Q: What does r²SCAN give for an In atom (bonded to 5 O at 2.09 to 2.17 Å) in melt-quenched amorphous InGaZnO4 (quench rate 270 K/ps) (quenched structure 5, no defects) (remark: such values missed their lab check, which had only other elements; a learned potential made the glass)?
A: The nuclear quadrupole interaction constant C_Q(¹¹⁵In) is 237 MHz and the quadrupole asymmetry parameter η is 0.57.